Calculated properties

compound; system; theory; remark; reaction energy of ligand uptake [eV]
(-111) crystal plane of beta-phase ZrF4, as a surface; reaction Zr* + F* + SiH4(g) → ZrH* + SiH3F(g) at a top Zr atom (originally bonded to 6 F), lateral cell area of 1.80 nm²; r2SCAN+rVV10; not checked against measurements; 1.23
ZnF2 (110); reaction Zn(NMe3)* + NMe3(g) → Zn(NMe3)2* at a top Zn atom (originally bonded to 5 F), lateral cell area of 1.65 nm²; rev-vdW-DF2//r2SCAN+rVV10; "not checked against measurements; a state may be metastable"; 0.19
FeF3(01-12) at its fivefold site; reaction Fe* + F* + Hhfac(g) → Fe(hfac)* + HF(g) at a top Fe atom (originally bonded to 5 F), 1.33 nm² cell; rev-vdW-DF2//r2SCAN+rVV10; not checked against measurements; -0.51
CoCl2 (10-14); reaction Co(OH)* + Cl* + H2O(g) → Co(OH)2* + HCl(g) at a top Co atom (originally bonded to 5 Cl), lateral cell area of 1.49 nm²; ωB97M-V//r2SCAN+rVV10; "not checked against measurements; a structure isn't fully relaxed"; 0.44
fluorinated (110)-oriented rutile SnO2 with a surface fluorine concentration of 9.3 atoms nm⁻²; reaction Sn* + F* + Hacnac(g) → Sn(acnac)* + HF(g) (acnac = 4-iminopent-2-en-2-olate) at a top Sn atom (originally bonded to 5 O and 1 F), lateral cell area of 1.29 nm²; HSE06-D3(BJ)//r2SCAN+rVV10; "not checked against measurements; a state may be metastable; sensitive to the slab's thickness"; 0.00
LaF3 (0001); reaction La(CF3COO)* + F* + CF3COOH(g) → La(CF3COO)2* + HF(g) at a top La atom (originally bonded to 9 F), lateral cell area of 1.33 nm²; rev-vdW-DF2//r2SCAN+rVV10; not checked against measurements; -0.27
fluorinated bixbyite In2O3(111), with 3.4 F per nm²; reaction In(OH)* + F* + H2O(g) → In(OH)2* + HF(g) at a top In atom (originally bonded to 3 O and 3 F), 1.78 nm² cell; HSE06-D3(BJ)//r2SCAN+rVV10; not checked against measurements; 0.16
bare monoclinic ZrO2(-111); reaction Zr(OiPr)3* + iPrOH(g) → Zr(OiPr)4* + H* (on O) at a top Zr atom (originally bonded to 6 O), 1.33 nm² cell; rev-vdW-DF2//r2SCAN+rVV10; "not checked against measurements; a state may be metastable; crowded by its periodic images; the last uptake includes an O atom's return to its site"; -0.86
fluorinated anatase TiO2(101) carrying 10.3 F/nm²; reaction Ti* + F* + SiH4(g) → TiH* + SiH3F(g) at a top Ti atom (originally bonded to 4 O and 2 F), lateral cell area of 1.16 nm²; r2SCAN+rVV10; "not checked against measurements; a state may be metastable"; 0.76
α-AlF3(01-12) at its sixfold site; reaction Al* + F* + iPrOH(g) → Al(OiPr)* + HF(g) at a top Al atom (originally bonded to 6 F), 1.92 nm² cell; ωB97M-V//r2SCAN+rVV10; not checked against measurements; -0.15
CdF2(111); reaction Cd* + F* + Zn(C2H5)2(g) → Cd(C2H5)* + ZnF(C2H5)(g) at a top Cd atom (originally bonded to 7 F), 1.50 nm² cell; HSE06-D3(BJ)//r2SCAN+rVV10; "not checked against measurements; a state may be metastable"; 0.73
HfF4 (-111); reaction HfCl3* + F* + HCl(g) → HfCl4* + HF(g) at a top Hf atom (originally bonded to 6 F), lateral cell area of 1.78 nm²; RPBE//r2SCAN+rVV10; "not checked against measurements; a state may be metastable"; 0.94
F-covered AlN(0001) having three F atoms for each four uppermost Al; reaction Al* + F* + CH3OH(g) → Al(OCH3)* + HF(g) at a top Al atom (originally bonded to 3 N and 3 F), lateral cell area of 1.33 nm²; RPBE//r2SCAN+rVV10; "not checked against measurements; the polar slab has an unscreened field"; -0.03
NiCl2 (10-14); reaction Ni(CH3COO)* + Cl* + CH3COOH(g) → Ni(CH3COO)2* + HCl(g) at a top Ni atom (originally bonded to 5 Cl), lateral cell area of 1.44 nm²; rev-vdW-DF2//r2SCAN+rVV10; not checked against measurements; 0.37
clean bixbyite Y2O3(111); reaction YCl3* + NH3(g) → YCl3(NH3)* at a top Y atom (originally bonded to 5 O), lateral cell area of 1.94 nm²; rev-vdW-DF2//r2SCAN+rVV10; "not checked against measurements; a state may be metastable"; -0.35
NiF2 (110); reaction Ni* + F* + HI(g) → NiI* + HF(g) at a top Ni atom (originally bonded to 5 F), lateral cell area of 1.20 nm²; rev-vdW-DF2//r2SCAN+rVV10; not checked against measurements; -0.62